Within PBEsol, the zirconium silver zinc carbide ZrAgZnC2 in I-4m2 (at 1.5 GPa) is found to have a DOS within ~0.2 eV of EF of 0.430 states/eV per atom.
Within PBE, the gallium iron oxide GaFeO3 in R32 (+2.4% biaxial strain in the (11-20) plane) (remark: not the ground state) is found to have a volume per atom of 10.6 Å³/atom.
ordered TiNbSi1.25Ge0.75 in Pm (+0.75% uniaxial strain along [100]) was studied in PBEsol, where its maximum distance from Ge to its first-shell neighbors equals 3.099 Å and its mean lateral strain ε_lat equals -0.303 %.
ZnPbSSe in P3m1 was studied in PET-OMAD-S (machine-learned potential), where its E_form equals -0.47 eV per atom.
LaYAl2O6 in I-42m (+1.6% uniaxial strain along [100]) was studied in PBEsol, where its calculated minimum direct band gap equals 3.651 eV.
the rubidium vanadium chloride RbVCl3 in P63/mmc was studied in PBEsol (remark: doubtful: the run may have ended in a false, metastable or unconverged electronic or spin state), where its total magnetic moment per atom equals 0.48 μ_B/atom.
LuTaO4 in P-4m2 was studied in HSE06@PBE, where its calculated band gap equals 4.52 eV.
CaZnSeTe in P3m1 was studied in MACE-MPA-0 (machine-learned potential), where its Hill-averaged shear modulus GH equals 7.37 GPa, its Hill Young's modulus EH equals 20.64 GPa, its elastic constant C11 equals 46.69 GPa, its elastic constant C12 equals 26.18 GPa, its elastic constant C13 equals 28.36 GPa and its elastic constant C33 equals 54.51 GPa.
silicon disulfide in P6222 was studied in PBEsol, where its effective mass of electrons equals 0.31 m0.
ordered Hf0.5Zr0.5O2 in R-3m was studied in MACE-MPA-0 (machine-learned potential), where its volume per atom equals 11.2 Å³/atom.
Within PET-OMat-S (machine-learned potential), the lutetium scandium manganese oxide LuScMn2O6 in P-3m1 (remark: without LO-TO splitting) is found to have a maximum zone-center phonon frequency (no LO-TO splitting) of 726 1/cm.
Within LDA, Cd2SSe in Cm (Cm order with 44% unlike pairs) is found to have an E_form of -0.61 eV per atom.